CNC(CH2)NC adsorbed on Ru(0001) precovered with 3.9 CN per nm², 1.02 nm² cell / rev-vdW-DF2 (remark: the layer rearranges into a higher form than its reference, and a lower one may exist) / shortest bond from adsorbate C to surface Ru: 1.99 Å / shortest bond from adsorbate N to surface Ru: 2.15 Å / longest C-N bond length within the adsorbate: 1.40 Å / C-C bond length within the adsorbate: 1.45 Å / C-H bond length within the adsorbate: 1.09 Å